First-principles data

Formula, Symmetry, System, Functional, Remark, Result
NaEuZn2, No. 123, -, DFT (PBE), not the ground state; doubtful, mean Fermi velocity ⟨vF⟩ 3.594 10⁵ m/s; spin polarization around the Fermi energy 18.02 %
ZrWTi2C4, No. 166, ε_biax = +1.5% in the (0001) plane, DFT (PBEsol), -, cell parameter a 3.157 Å; cell length c 30.24 Å; ρ 7.995 g/cm^3; average nearest-neighbor distance ⟨dNN⟩ 2.200 Å; minimum distance from Ti to its nearest neighbors 2.185 Å; distance from titanium to the furthest atom in its first coordination sphere 2.200 Å